Simulation summary

Compound, System, Theory, Remark, Result
amorphous SiO₂ surface bearing 4.1 OH groups per nm², "reaction O-[C3H9Si]* + NiCp2 → O-Ni(C5H5)* + [C3H9Si]C5H5 (NiCp2 = bis(cyclopentadienyl)nickel) at a full inhibitor layer of (dimethylamino)trimethylsilane (bound by SiMe3(NMe2) + H* → SiC3H9* + C2H7N; 2.8 per nm²), less one molecule per cell,, 1.45 nm² cell", rev-vdW-DF2//r²SCAN+rVV10, not checked against measurements; one patch of a glass that a learned potential made; the slab has a lower form, reaction energy (from the separated reactants to the adsorbed products) 1.86 eV
bare TiN(100) slab, "reaction [C5H7O2]* + Mo(cht)(CO)3 → [C5H7O2]Mo(cht)(CO)2* + CO (Mo(cht)(CO)3 = tricarbonyl(cycloheptatriene)molybdenum) at a full inhibitor layer of acetylacetone (enol) (bound by Hacac → C5H7O2* + ½ H2; 3.4 per nm²), 1.78 nm² cell", rev-vdW-DF2//r²SCAN+rVV10, "not checked against measurements; from a constrained structure, not a true saddle", transition-state energy (relative to the separated reactants) 4.96 eV
"model native oxide of Mo: a-MoO₃, 4.1 OH nm⁻²", "reaction Ru(EtCp)2 → C14H17Ru* + H* (by C-H scission; Ru(EtCp)2 = bis(ethylcyclopentadienyl)ruthenium) at a full inhibitor layer of ethanol (bound by EtOH + OH* → C2H5O* + H2O; 3.4 per nm²), less one molecule per cell,, 1.46 nm² cell, gas at 10 Pa", transition-state theory on rev-vdW-DF2//r²SCAN+rVV10, "not checked against measurements; from a constrained structure, not a true saddle; its electronic state is in doubt; one patch of a glass that a learned potential made; the adsorbed precursor is ionized, so this holds only at about one per cell; with estimated vibrations", "Arrhenius activation energy of the reaction from the adsorbed state (250 °C) 1.23 eV; log10 of the rate constant of the reaction from the adsorbed state in s⁻¹ (250 °C) 1.8; log10 of the forward rate per site in s⁻¹, ignoring the reverse reaction (250 °C) -6.1"
amorphous HfO₂ surface bearing 6.7 OH groups per nm², "reaction O-H* + ZrCl4 → O-ZrCl3* + HCl at a full inhibitor layer of butanethiol (bound by BuSH + OH* → C4H9S* + H2O; 3.3 per nm²), less one molecule per cell,, 1.19 nm² cell", ωB97M-V//r²SCAN+rVV10, not checked against measurements; one patch of a glass that a learned potential made, reaction energy (from the separated reactants to the adsorbed products) -0.84 eV